Formula; Case; Functional; Remark; ¹⁷O NMR quadrupolar coupling parameter C_Q [MHz]
amorphous InGaZnO4 (a-InGaZnO4); "O atom (bonded to 2 In and 2 Zn; 3.25 Å from the defect) at an O vacancy (charge 0; the missing O was bonded to 1 In and 3 Zn; nearest metals Zn at 1.6 Å, In at 1.7 Å, Zn at 1.8 Å, Zn at 2.8 Å and Zn at 3.3 Å)"; HSE06 on r2SCAN geometries; "such values missed their lab check; a learned potential made the glass; includes a lasting rearrangement of the glass"; -2.77